Simulation summary

According to r²SCAN with HSE06 band edges, a V_Ca center in clinopyroxene CaZnGe2O6 (at the defect's most favorable μ limit) (remark: further charges may be stable) has a formation energy (charge +2, Fermi level at VBM) of 4.04 eV, a formation energy (charge 0, Fermi level at VBM) of 5.11 eV, a formation energy (charge -1, Fermi level at VBM) of 5.36 eV and a formation energy (charge -2, Fermi level at VBM) of 6.88 eV.